Mg2ZrTiIr2Zn2 (P-4m2)
functional: DFT-r2SCAN
N(E) within ~0.2 eV of E_F: 0.655 states/eV per atom
arithmetic mean of the Voigt and Reuss shear moduli: 52.11 GPa
isotropic Young's modulus in the Voigt–Reuss–Hill (VRH) scheme: 139.3 GPa
elastic stiffness c11: 228.0 GPa
elastic stiffness c12: 71.47 GPa
elastic stiffness c13: 123.7 GPa